| Compound | System | Functional | Remark | log10(uptake rate on bare Si / uptake rate on Si2N2O) at 600 °C (lower bound) | Upper limit on the base-10 logarithm of the ratio of precursor uptake rates on bare silicon versus Si2N2O at 600 °C |
|---|---|---|---|---|---|
| bare Si(100), with buckled dimers (p(2×2)) versus amorphous Si2N2O with 1.7 NH2, 3.4 OH and 3.4 NH per nm² | initial uptake of SiH3Cl with no inhibitor, 10 Pa precursor partial pressure | transition-state theory on rev-vdW-DF2//r²SCAN+rVV10 (no better than guessing on published processes) | this method missed its lab check on sticking probabilities; first steps on ideal surfaces, not a film's selectivity; one patch of a glass that a learned potential made; the limits are for a further step that takes 1 s or no time; the slab has a lower form; this approach missed its lab check on selectivity | 2.4 | 3.6 |